| crystal | case | theory | remark | kinetic energy left in the outward centre-of-mass motion of MoCl5 once free of the surface, estimated for a recoil of 1.24 eV [eV] | kinetic energy left in the outward centre-of-mass motion of MoCl5 once free of the surface, estimated for a recoil of 1.275 eV [eV] | kinetic energy left in the outward centre-of-mass motion of MoCl5 once free of the surface, estimated for a recoil of 1.686 eV [eV] | kinetic energy left in the outward centre-of-mass motion of MoCl5 once free of the surface, estimated for a recoil of 2.81 eV [eV] |
|---|---|---|---|---|---|---|---|
| monolayer MoS2 with 8.6 Cl per nm² added | recoil ejection of MoCl5 from the surface, MoCl5 launched as a whole along the outward normal, its Mo having 1 bond to surface S and lying 1.66 Å below the outermost atom, 1.40 nm² surface cell, T = 0 K | r2SCAN molecular dynamics | not checked against measurements | 0.10 | 0.09 | 0.39 | 1.37 |